First-principles data

1. CoFe (No. 221), in tension along [100], other stresses relaxed: DFT (PBEsol) (remark: not checked against measurements; the functionals may not fail in the same way) engineering tensile strain at the peak stress 11.2 %
2. bare Ta(110), ordered monolayer of the alkyne C6H10 (R-C≡CH → RCC* + ½ H2, R = butyl): rev-vdW-DF2 (remark: not checked against measurements; a small difference, which magnifies errors) reaction energy per added molecule (on going from 3.72 to 4.35 per nm², negative if favourable) -4.4 eV, reaction energy per added molecule (on going from 4.35 to 5.21 per nm², negative if favourable) -3.0 eV
3. rutile TiO2 (P42/mnm), Mg on Ti's site next to Mg on Ti's site, charge -1, spin 1/2, about C1 symmetry, nucleus: Mg with 6 O at 1.98 to 2.25 Å, part of the defect, 2.96 Å from the atom with the most spin: PBEsol on HSE06 geometries (remark: this charge is never the stable one) quadrupole coupling eQVzz/h of ²⁵Mg 7.66 MHz, net spin on the atom (in its Voronoi cell) 0.008 electrons
4. Si vacancy with added 2 H near the interface of Si3N4 on Si(001), 1.2 Å into the Si from interface 1: hybrid DFT (HSE06) (remark: one site in one model; includes a wider rearrangement of the stack; the carrier is trapped on other atoms nearby; not checked against measurements) passivation reaction energy (negative if exothermic) exchanging atoms with H2 molecules (Fermi level at mid-gap of Si) -1.96 eV
5. underdense amorphous InGaZnO4 of density 5.53 g/cm³, O vacancy (charge 0): DFT (r2SCAN) (remark: not checked against measurements; a learned potential made the glass; with the core hole its sign may differ; some sites may ionize in a larger cell; some sites include a lasting rearrangement of the glass) initial-state O 1s binding-energy shift (averaged over the O within 4 Å of the defect, relative to the same atoms without it, mean over 32 sites) -0.01 eV, initial-state O 1s binding-energy shift (averaged over the O within 4 Å of the defect, relative to the same atoms without it, lowest of 32 sites) -0.20 eV, initial-state O 1s binding-energy shift (averaged over the O within 4 Å of the defect, relative to the same atoms without it, highest of 32 sites) 0.31 eV, scatter (1σ) of the initial-state O 1s binding-energy shift (among 32 sites, each averaged over the O within 4 Å of the defect, relative to the same atoms without it) 0.10 eV
6. TiAl3 (I4/mmm), interstitial P, most stable site, P next to 5 Al and 4 Ti, host Al displaced off the lattice sites: DFT (r2SCAN) (remark: rough, from a coarse k-mesh) relaxation volume 13.3 Å³
7. clean m-ZrO2(-111), C atom (bonded to 2 H, C and Al; C-C 1.54 Å, C-Al 1.98 Å) of intact adsorbed AlEt3, coverage 0.75 per nm²: PBEsol ΔSCF on r2SCAN+rVV10 geometries (remark: not checked against measurements) core-level C 1s binding-energy shift (relative to C bonded to 2 H, C and Al in gaseous AlEt3) -1.35 eV
8. Ru (No. 194), random distribution of Mg on the Ru sublattice, 6.2 per 100 lattice sites, atoms at rest, averaged over directions: PBEsol + Kubo-Greenwood residual resistivity 37.3 μΩ cm, residual resistivity per defect concentration 6.0 μΩ cm per % of sites
9. amorphous MgAl2O4 network, one H2 molecule, at one cell's lowest site, centred 2.65 Å from the nearest atom of the undisturbed glass, closest contact H to O 2.46 Å: r2SCAN on r2SCAN+rVV10 geometries (remark: not checked against measurements; a learned potential made the glass) solution energy (from the free gas, negative if bound) 0.08 eV
10. m-ZrO2(010) with TiN(001) top and bottom electrodes, O atom (bonded to 2 Zr at 1.92 to 2.07 Å and 1 Ti at 2.07 Å; 3.3 Å from the defect's centre; 2.0 Å into the monoclinic ZrO2(010) from the electrode's outer plane) at Cl on O's site (2.3 Å into the monoclinic ZrO2(010) from the electrode's outer plane) in a stack: LAK ΔSCF on r2SCAN geometries (remark: atoms' shifts narrowly missed their lab check; one small model of the interface; the stack has a lower, rebuilt form; includes a wider rearrangement of the stack; the stack's own moments are left out; the oxide's binding energies are probably too high) core-level O 1s binding energy (from the Fermi level, calibrated to one measured line) 531.05 eV
11. gas-phase dissociative ionization e⁻ + Mo(vtms)(CO)4 → Mo(CO)4 + SiMe3(vinyl)⁺ + 2 e⁻, vtms: vinyltrimethylsilane: ωB97M-V//ωB97X-D3(BJ) (remark: not checked against measurements; a structure keeps a stray imaginary mode) thermochemical threshold energy at 0 K 10.64 eV
12. clean hexagonal 4H-SiC(11-20), Cl atom (bonded to Si of the surface) of reacted SiH2Cl2 (split into ClH2Si (on C and Si) and Cl (on Si)), coverage 0.93 per nm²: PBEsol ΔSCF on r2SCAN+rVV10 geometries (remark: not checked against measurements; other products may be lower) core-level Cl 2p3/2 binding-energy shift (relative to Cl bonded to Si in gaseous SiH2Cl2) -2.17 eV
13. Cl interstitial in amorphous In-Ga-Zn-O (In:Ga:Zn = 4:1:1): HISS (remark: a learned potential made the glass; not checked against measurements; a lower hop is often missed; one hop doesn't show how mobile it is) standard deviation over sites of the lowest single-hop barrier (charge -1, Cl moves to another place) 0.59 eV
14. Cu (No. 225), Rh_Cu-H_i pair, 108-site supercell, 3.18 Å apart, sharing 3 host neighbours, H beside 6 Cu: DFT (r2SCAN) change in the relaxation volume on pairing 0.1 Å³, largest displacement of a host atom 0.05 Å, Bader charge of Rh -0.44 e, shortest Rh-Cu distance 2.54 Å, displacement of Rh off the lattice site 0.04 Å, Bader charge of H -0.27 e
15. aqueous conversion of [WF2(OH)2(H2O)2] (distorted octahedral, triplet) to [WF2(OH)2(H2O)] (trigonal bipyramidal, triplet), balanced by liquid water: r2SCAN-D4/SMD//B3LYP-D4 with no outer waters (remark: not checked against measurements) standard Gibbs energy change at 25 °C 17.0 kJ/mol
16. amorphous indium gallium zinc oxide with an atomic ratio of In:Ga:Zn = 3:2:1, In atom (bonded to 5 O and 1 H; to 5 O without the defect; 1.85 Å from the defect) at an O vacancy holding two H (charge 0; as two H on metals; the missing O was bonded to 2 In, 1 Ga and 1 Zn; nearest metals Zn at 1.7 Å, Ga at 2.0 Å, In at 2.8 Å, In at 2.8 Å and In at 3.2 Å): DFT (r2SCAN) (remark: not checked against measurements; a learned potential made the glass; includes a lasting rearrangement of the glass; with the core hole its sign may differ) initial-state In 1s binding-energy shift (relative to its element's mean in the defect-free film) 0.06 eV, initial-state In 1s binding-energy shift (relative to the same atom without the defect) -0.05 eV
17. amorphous indium zinc oxide with an atomic In:Zn ratio of 1:5, Zn atom (bonded to 4 O; 1.90 Å from the defect) at an O vacancy holding one H (charge +1; as H on metal; the missing O was bonded to 4 Zn; nearest metals Zn at 1.9 Å, Zn at 2.0 Å, Zn at 2.1 Å, Zn at 3.1 Å and Zn at 3.1 Å): LAK on r2SCAN geometries (remark: such values missed their lab check; a learned potential made the glass) quadrupole coupling C_Q of ⁶⁷Zn 17.8 MHz
18. HfSiO4 (No. 141), La–La defect pair (La_Hf–La_Hf), charge 0, spin 1, about C1 symmetry, nucleus: O with 1 Si at 1.60 Å, 1 Hf at 2.11 Å and 1 La at 2.52 Å, 7.0 Å from the atom with the most spin: PBEsol on HSE06 geometries (remark: the defect's images may have set the spin's place) isotropic ¹⁷O hyperfine coupling a -2.54 MHz, axial ¹⁷O hyperfine coupling b (A∥ = a + 2b) -10.8 MHz, quadrupole coupling eQVzz/h of ¹⁷O 3.11 MHz, net spin on the atom (in its Voronoi cell) 0.136 electrons
19. Si2CN4 (Aea2), vanadium (V, which isn't a vacancy) on C's site: r2SCAN with HSE06 band edges (remark: a charge may not be stable; the carriers may be the host's own; this method missed its lab check) highest stable charge 2 e
20. gas-phase formation of Pt(CH3)Cl(CO)2 and Si(CH3)4 from Pt(CH3)2(CO)2 and SiCl(CH3)3 via ligand exchange: PW6B95-D3(BJ)//ωB97X-D3(BJ) (remark: not checked against measurements) activation enthalpy at 298 K (from separated reactants, singlet path) 197.4 kJ/mol
21. amorphous indium gallium zinc oxide with an atomic ratio of In:Ga:Zn = 2:3:1, O atom (bonded to 2 In and 1 Ga at 1.81 to 2.15 Å), defect-free, quenched sample 8: DFT (r2SCAN) (remark: such values missed their lab check; a learned potential made the glass) quadrupole coupling C_Q of ¹⁷O 5.27 MHz, field-gradient asymmetry η 0.58
22. Al(CH3CH(CH2)CH3)2(Me-amd) adsorbed on Al/Cu-terminated η2-CuAl(001) (axes b < c < a), Me-amd: N,N'-dimethylacetamidinate: r2SCAN+rVV10//rev-vdW-DF2 (remark: the same calculation in rev-vdW-DF2 missed its lab check on binding energies; some starts fell apart, so it may be short-lived) harmonic free energy of adsorption at 10 Pa (200 °C) -0.33 eV, harmonic free energy of adsorption at 10 Pa (300 °C) 0.04 eV, harmonic free energy of adsorption at 10 Pa (400 °C) 0.41 eV
23. CoSi (No. 198), suspended (111)-oriented film, 0.76 nm in thickness,, 12 atomic layers, unlike faces with the top one Co-terminated and cut 0.71 Å above the next Si layer, with 3 O atoms/nm² adsorbed in an ordered layer on the top face: PBEsol on rescaled r2SCAN geometries (remark: functionals differ widely on its moments; another spin state competes) density of states at the Fermi level (per atom of the conductor) 0.801 states/(eV atom)
24. CdF2(111), reaction Cd* + 2 F* + 2 HCOOH(g) → Cd vacancy + Cd(HCOO)2(g) + 2 HF(g) at a top Cd atom (originally bonded to 7 F), 1.50 nm² cell: rev-vdW-DF2//r2SCAN+rVV10 (remark: r2SCAN+rVV10 missed its lab check on which materials etch) overall reaction energy per atom removed 3.10 eV